Crystal & Symmetry & System & Functional & Result \\
\hline
CuZn$_2$BS$_4$ & I$\bar{4}$, No. 82 & - & DFT (PBEsol) & direction-averaged hole mass m$_h$ (harmonic mean) 0.472 m0; modulus of rigidity (Hill average) 45.98 GPa; modulus of elasticity (Hill average) 119.4 GPa; C$_{11}$ 140.5 GPa; C$_{12}$ 76.95 GPa; C$_{13}$ 79.07 GPa \\
Mg$_2$Pd$_3$Sn & P$\bar{3}$m1, No. 164 & - & PET-OMat-S (machine-learned potential) & formation enthalpy -0.69 eV per atom \\
CuIn$_2$SbSe$_2$ & I$\bar{4}$m2, No. 119 & - & DFT (PBEsol) & B$_0$ 54 GPa \\
Nb3Ru & Fm-3m & at 10 GPa & AM05 & volume 15.7 Å^3/atom \\